DFT results

1. C (R-3m), +0.5% uniaxial strain along [0001]: rVV10 total energy per atom referenced to zero strain 0.030 meV per atom, stress along the uniaxial loading direction (positive for tension) 0.206 GPa
2. CsMnC3N3 (Fm-3m), -2.25% uniaxial strain along [111]: DFT (PBEsol) magnetic moment per atom 0.12 μ_B/atom
3. CdCr2SnO6 (R3): HSE06 hybrid DFT magnetic moment per atom 0.60 μ_B/atom
4. L10 FeNi, at 2 GPa: r2SCAN meta-GGA DOS within ~0.2 eV of EF 0.590 states/eV per atom, average band velocity magnitude at EF 5.272 10⁵ m/s, spin polarization near EF -55.21 %, largest local spin magnetic moment μ_spin 2.881 Bohr magnetons [experiment: Fe0.5Ni0.5 (alloy, Fm-3m) at ambient pressure: ordered moment = 2.54 μB (single crystal, for Fe, 300 K, disordered, neutron scattering)]